DD-r²SCAN predicts that Tc on Si's site in α-quartz SiO2 (P3221) (in its lowest form at each charge) (remark: the spin is unsure; not checked against measurements) has a charge-state transition level (0/-1) referenced to the VBM of 6.05 eV, a ∂(ε(0/-1) − E$_{VBM}$)/∂P of 135 meV/GPa and a d[E$_C$ − ε(0/-1)]/dP of -6 meV/GPa.
transition-state theory on ωB97M-V//r²SCAN+rVV10 predicts that the reaction C2H3O2* + H2O → AcOH + OH* at a full inhibitor layer of acetic acid (bound by AcOH + NH2* → C2H3O2* + NH3; 4.3 per nm²) on amorphous Si3N4 with 4.3 NH2 and 4.3 NH per nm² (1.16 nm² cell, gas at 10 Pa) (remark: r2SCAN+rVV10 missed its lab check on layers' densities and losses; its edge-sharing tetrahedra may be unusually reactive; one patch of a glass that a learned potential made; the slab has a lower form) has an E$_a$,des of the gaseous product at 250 °C (Arrhenius) of 0.78 eV and a log10(k$_{des}$/s⁻¹) of the gaseous product at 250 °C of 10.1.